Simulation summary

| formula | system | theory | remark | result |
|---|---|---|---|---|
| hydrogen-free silicon oxycarbide glass with 9 atomic percent carbon (simulated as Si₄₂C₁₀O₆₄) | reaction Si-O + HCl → Si-Cl + H-O of one molecule with one Si-O bond, search over bonds of this kind, lowest result | r2SCAN on r2SCAN+rVV10 geometries | the same calculation in r2SCAN+rVV10 missed its lab check on reaction energies; the glass is a bond-switching model | energy of the product minus that of the free molecule plus the empty glass -0.79 eV |
| the reaction (CH3)3CN* + O* → CH3C(CH2)(CH3)N* + OH* on Mo(321) | - | rev-vdW-DF2 | not checked against measurements | reaction energy at infinite separation of the adsorbed species 0.09 eV |